{"formula": "NbMo2TiTe3Se5", "sg": "No. 6", "xc": "optB88-vdW", "remark": "doubtful: it includes the strain energy of another functional's geometry", "energy of mixing ΔE_mix (reference states: TiMo2NbSe8 and TiMo2NbTe8, both in space group Pmm2) [meV per atom]": 12.54}